DFT results

Calculations on bis(ethylbenzene)molybdenum adsorbed on Cl-covered m-HfO2(-111) (terminal: 2.3 nm⁻², bridging: 6.9 nm⁻²) (1.31 nm² cell) with r2SCAN+rVV10 (remark: not checked against measurements; an electron probably moves on adsorption; includes the strain of a crowded layer) yield a molecular adsorption energy (negative if bound) of -0.95 eV. Calculations on tricarbonyl(trimethylenemethane)ruthenium adsorbed on a full inhibitor layer of butyltrihydroxysilane (bound by Si(nBu)(OH)3 → SiC4H11O3* + ½ H2; 5.1 per nm²), less one molecule per cell, on bare ruthenium(0001) (1.57 nm² cell) with r2SCAN+rVV10 (remark: not checked against measurements; the reference layer relaxed to a lower form) yield a molecular adsorption energy (negative if bound) of -0.56 eV.